Computed values

InGaZnO₄ quenched into the amorphous state at 3 K ps⁻¹, O atom (bonded to 1 In, 1 Ga and 2 Zn; 2.91 Å from the defect) at interstitial H (charge -1; as H on metal; nearest metals Zn at 1.6 Å, Zn at 1.8 Å, Ga at 3.0 Å, Zn at 3.4 Å and Zn at 3.4 Å) by r2SCAN meta-GGA (remark: such values missed their lab check; a learned potential made the glass; usually not the lowest form at this charge; includes a lasting rearrangement of the glass) -> quadrupole coupling C_Q of ¹⁷O -2.75 MHz, field-gradient asymmetry η 0.71
the reaction SiH3SiH2* → SiH3* + SiH2* on Si-terminated IrSi(011) (axes b < a < c) by r2SCAN+rVV10//rev-vdW-DF2 (remark: not checked against measurements; an adsorbate has partly split) -> reaction energy (each species adsorbed separately) -0.84 eV
a-InGaZnO (In:Ga:Zn = 10:1:1), In atom (bonded to 6 O at 2.08 to 2.46 Å), defect-free quenched configuration #1 by HSE06 on r2SCAN geometries (remark: such values missed their lab check, which had only other elements; a learned potential made the glass; the sign means little, as η is near 1) -> quadrupole coupling C_Q of ¹¹⁵In -209 MHz
dissociative ionization of gas-phase CHF₂Br by electron impact to give CHFBr⁺ + F + 2e⁻ by PBE0-D3(BJ)//ωB97X-D3(BJ) -> thermochemical threshold energy at 0 K 13.28 eV
a-Si₃N₄ (NH₂ areal density = 4.3 nm⁻², NH areal density = 4.3 nm⁻²), etch step (*N)2SiF2 + HF(g) → (*N)SiF3 + *NH (HF breaking the Si-N back bond, with a neighbouring group of the surface as the proton's relay; once the site has reacted with 1 HF; the site also has a dative bond to *NH), at the Si that starts bonded to F at 1.64, F at 1.68, N at 1.86, N at 1.96 and N at 1.97 Å, whose 1.86 Å bond breaks, 1.16 nm² cell by r2SCAN+rVV10 (remark: its edge-sharing tetrahedra may be unusually reactive; one patch of a glass that a learned potential made; one site of one small amorphous model; other bonds change too; the surface is metastable, as it has a lower form) -> zero-point correction to the reaction energy (from the separated reactants to the product) 0.15 eV
the gas-phase dissociation GaMe2Et → GaMeEt + CH3 by CCSD(T)//ωB97X-D3(BJ) (remark: not checked against measurements) -> bond dissociation energy at 0 K 3.25 eV
Cu in Fm-3m, #225, substrate-free layer, 0.76 nm thick, parallel to the (110) plane, 6 atomic planes, ordered array of 5.5 O adatoms per nm² on the upper surface by r2SCAN meta-GGA -> relaxed interlayer spacing (layers 1 and 2 from the top) 1.226 Å, relaxed interlayer spacing (layers 2 and 3 from the top) 1.286 Å, relaxed interlayer spacing (layers 3 and 4 from the top) 1.248 Å
Mg-doped Ru(10-10) (one substitutional dopant, site 3.0 Å below the surface) by BEEF-vdW on rescaled rev-vdW-DF2 geometries (remark: the same calculation in rev-vdW-DF2 missed its lab check on pure metals) -> substitution energy (Mg taken from solid Mg, Ru returned to solid Ru) 0.54 eV, segregation energy (from the like site 4.6 Å deep, negative if this site is favored) -0.03 eV
Ga-doped Si₃Ge (P-4m2, 1.04% of Si sites substituted, 3.8×10²⁰ cm⁻³), ordered alloy, periodic array of neutral dopants, site beside 2 Si and 2 Ge, at the undoped r2SCAN lattice, site symmetry mm2, no spin-orbit coupling by TASK on r2SCAN geometries (remark: the same calculation in HSE06 missed its lab check; another form is close in energy, and other methods may prefer it) -> optical effective mass of the holes 0.302 m_e, unscreened plasma energy 1.31 eV
extra molybdenum atom in amorphous SiO₂ with an OH content of one group per six Si atoms, ensemble mean over amorphous models, lowest-energy site in each by r2SCAN meta-GGA (remark: not checked against measurements; the glass is a bond-switching model) -> transition level above valence band (+3/+2) 0.42 eV, transition level above valence band (+2/+1) 1.66 eV, transition level above valence band (+1/0) 3.16 eV
4H-SiC(0001) with all other sites capped by H, reaction NH2* → NH* + H* (decomposition of an adsorbed fragment; the group's H moves to a surface Si atom that is two bonds from its site) at two neighbouring top atoms (Si-NH2 and bare Si), A = 0.98 nm² per surface cell by RPBE//r2SCAN+rVV10 (remark: r2SCAN+rVV10 missed its lab check on barriers) -> activation barrier 1.66 eV, reverse barrier 0.60 eV
hydrogenated a-SiCN containing 39 atom % H (Si₃₆N₂₂C₂₈H₅₄ supercell), one HCl molecule by rev-vdW-DF2 on r2SCAN+rVV10 geometries (remark: not checked against measurements; the glass is a bond-switching model; for the intact gas, which may also react with the glass; in some cells what the saddle joins is unconfirmed, or the top is approximate, as no saddle converged, or the gas reacts beyond the saddle, or one of the path's saddles is unconfirmed, so the barrier may be too low) -> barrier to permeation (highest point of the easiest path through the glass, relative to the free gas, median over 5 cells) 0.74 eV, barrier to diffusion (highest point of the easiest path through the glass, relative to the lowest site, median over 5 cells) 1.08 eV
the reactant complex of the gas-phase oxidative addition Mo(CO)5 + Si2H6 → Mo(SiH3)2(CO)5, singlet by ωB97X-D3(BJ) -> Si-Si distance (bond that the reaction breaks) 2.32 Å, Si-Si Mayer bond order (bond that the reaction breaks) 0.93, Mo-Si distance (shorter bond that the reaction forms) 2.77 Å, Mo-Si Mayer bond order (shorter bond that the reaction forms) 0.39, Mo-Si distance (longer bond that the reaction forms) 3.99 Å, Mo-Si Mayer bond order (longer bond that the reaction forms) 0.00
a-InGaZnO (In:Ga:Zn = 3:1:1), Zn atom (bonded to 4 O; to 5 O without the defect; 2.28 Å from the defect) at an O vacancy (charge +2; the missing O was bonded to 2 In and 2 Zn; nearest metals In at 2.0 Å, Zn at 2.3 Å, Zn at 2.3 Å, In at 3.0 Å and Zn at 3.4 Å) by HSE06 on r2SCAN geometries (remark: such values missed their lab check; a learned potential made the glass; includes a lasting rearrangement of the glass) -> quadrupole coupling C_Q of ⁶⁷Zn 21.6 MHz
clean Pt(111), reaction Hf(NMe2)4 → C8H23HfN4* + H* (by C-H scission; Hf(NMe2)4 = tetrakis(dimethylamido)hafnium) at a full inhibitor layer of aniline (bound by aniline → aniline*; 1.8 per nm²), 1.67 nm² supercell, gas pressure 10 Pa by transition-state theory on r2SCAN+rVV10 (remark: not checked against measurements; assumes that the H is carried off; with estimated vibrations) -> log10 of the net rate per site in s⁻¹, ignoring competing reactions (150 °C) -2.2, log10 of the net rate per site in s⁻¹, ignoring competing reactions (250 °C) -2.9, log10 of the net rate per site in s⁻¹, ignoring competing reactions (350 °C) -3.4
Rh in Fm-3m, #225, substitutional Co (Rh site) at the 1/2⟨110⟩ dislocation of edge character, 1/2⟨110⟩(111) slip system, dislocation line along ⟨112⟩, one defect every 9.3 Å along the dislocation by DFT (PBEsol) -> distance from Co to its nearest atom (at the core) 2.48 Å, Löwdin charge of Co (at the core) 0.43 e, Hirshfeld moment of Co (at the core) 1.41 μB, distance of its best site from the core's centre 4.1 Å, excess Voronoi volume of its best site in the clean core -2.3 %